Compound; Space group; Case; Method; Remark; Result; measured
CaSiN2; I-42d; (110) surface; r2SCAN+rVV10; about 0.6 eV less on a face of like energy; "ionisation energy I at the semilocal level 4.82 eV; electron affinity χ from a semilocal functional 0.32 eV"; -
Ti₇Nb₃MoB₁₂C₅; R3m; hydrogen in an interstitial position; DFT (r2SCAN); -; H-induced change in net cell magnetic moment (one atom added) 0.00 μ_B; -
HfZr₂WC₄; P6₃mc; -; DFT (r2SCAN); -; volume per atom 12.1 Å³/atom; -
titanium(IV) oxide; C2/m; -; DFT (r2SCAN); -; bulk modulus 196 GPa; TiO2 (rutile, P42/mnm): bulk modulus 206 GPa
Hf2TiO6; C2/m; -; DFT (r2SCAN); -; "theoretical density 7.04 g/cm^3; signed distance to the hull of all other phases (positive above) 40 meV/atom; cohesive energy per atom 7.43 eV per atom"; -
(0001) WNi₆Sn surface; P3̄m1; -; DFT (r2SCAN); on (0001), next to Ni; "H₂ dissociation barrier relative to the adsorbed molecule at the r2SCAN level 0.00 eV; r2SCAN saddle-point energy for H₂ dissociation -0.13 eV; final-state energy for H₂ dissociation onto adjacent sites (r2SCAN) -1.15 eV"; -
Lu₃RhS₆; Fdd2; -; r2SCAN+rVV10; -; ΔHf -1.83 eV per atom; -
Ni4ZnGa3Pb; P4/nmm; -; DFT (PBEsol); -; bulk modulus 117 GPa; -
Ba₅Sc₂Nb₁₄O₂₃F₂; I4/mmm; -; DFT (r2SCAN); -; volume per atom 13.7 Å³/atom; -
La₃AuMo₆O₂₄; P1; -; r2SCANh; -; ΔHf -2.36 eV per atom; -
MgZn₂N₂; P3̄m1; -; r2SCANh; -; "computed Eg (direct) 1.40 eV; theoretical density 5.63 g/cm^3; signed distance to the hull of all other phases (positive above) 34 meV/atom"; -
Mg₂ZnO₃; Immm; -; hybrid DFT (HSE06); -; volume per atom 9.4 Å³/atom; -
CsBa₁₄GdNi₁₆O₃₂; Pm; -; r2SCAN+U; -; "G 27 GPa; E-modulus 72 GPa"; -
(0001) Ti₄IrB₃C₂ surface; P3̄m1; -; DFT (r2SCAN); -; specific surface energy 1.30 J m-2; -
(102) Rh₅IrAs₃ surface; Amm2; -; the study of adsorption in BEEF-vdW (on RPBE's structures); -; "BEEF-vdW ensemble uncertainty in the H adsorption energy 0.07 eV; BEEF-vdW ensemble uncertainty in the S adsorption energy 0.28 eV; BEEF-vdW ensemble standard deviation of E_ads(H) − E_ads(S) 0.27 eV"; -
Cu₂ZnSnSe₃S; P1; -; DFT (r2SCAN); -; lowest formation energy of an AB + BA antisite defect pair 0.19 eV; -